DFT results

[HSE06] MgMn₂SSe₂ (space group Imm2), constrained to the MgZn₂SSe₂ lattice: mean nearest-neighbor separation = 2.447 angstrom, average Mn-site bond length (4 nearest neighbors) = 2.474 angstrom
[r2SCAN+D3(BJ)] C₇H₉NO₂Se (space group P1), [001] axis strained uniaxially by +1.2% (remark: doubtful: the cell isn't fully relaxed): E_strain = 0.141 meV/atom, uniaxial stress (tension positive) = 0.435 GPa